According to r²SCAN+rVV10, a freestanding Hf0.5Zr0.5O2 membrane with (101) faces and 8 cation layers, derived from the tetragonal P42/nmc polymorph (Miller indices referred to a 3.6 × 3.6 × 5.2 Å cell, alternating Hf and Zr planes, 4 O each replaced by 2 F per surface per 45 Å² cell) (remark: not checked against measurements; the film left that phase as it relaxed, and what it became depends on the search) has a Δd_7,8/d_bulk (cation layers counted from the higher-vacuum-level face) of 8.7 %.
According to r²SCAN+rVV10, a free-standing (001) film of 8 cation layers cut from polar orthorhombic (Pca21) ZrO2 (polar axis c, with 2 H2O taken up on each face per 27 Å² cell, faces named by its polarization as cut) (remark: not checked against measurements; the film left that phase as it relaxed, and what it became depends on the search) has a deviation of the cation interplanar spacing d_7,8 from its bulk value (planes indexed from the surface with positive polarization charge) of 11.4 %.
At the r²SCAN+rVV10 level, a free-standing (011) film of 8 cation layers cut from polar orthorhombic (Pca21) HfO2 (polar axis c, at +1.5% biaxial strain, with 1 × (OH⁻ added on the positive face and H⁺ added on the negative face) per 38 Å² cell) (remark: not checked against measurements) shows a deviation of the cation interplanar spacing d_7,8 from its bulk value (planes indexed from the surface with positive polarization charge) of -11.4 %.